DFT results

Ga4NAs2Sb in I-4, #82, P dopant on a N site, 1-in-4 replacement | SevenNet-0+D3(BJ) (machine-learned potential) | substitution energy: -1.24 eV
A15 V3Au, Zn dopant on an Au site, 1-in-8 replacement | HISS | density of states within about 0.4 eV of the Fermi level: 0.550 states/eV per atom
HfTi2GeO8 in Pmm2, #25, Sb dopant on a Ge site, 1-in-4 replacement | r2SCAN | calculated widest gap near the Fermi level: 2.655 eV | calculated gap between filled and empty levels: 0.000 eV
L12 FePt3, Sc dopant on a Pt site, 1-in-24 replacement | HSE06 (remark: not the ground state; doubtful) | net spin moment of the cell: 38.52 μB
YFeAl4 in Pmma, #51, Ti dopant on an Y site, 1-in-4 replacement | r2SCAN | lattice constant a: 7.543 Å | lattice constant b: 3.975 Å | lattice constant c: 6.594 Å | mean distance from the doped site to its 13 nearest neighbours: 3.062 Å | change in volume per atom: -2.839 %
La3BiS2 in P-3m1, (11-20) surface, 8.6 Å film | HSE06 | calculated band gap: 0.00 eV
(110) zincblende beryllium polonide surface in F-43m, #216, slab thickness = 6.2 Å | PBEsol | surface energy: 0.43 J/m²
Sc2PAsO8 in Cmmm | PBEsol | volume: 10.1 Å³ per atom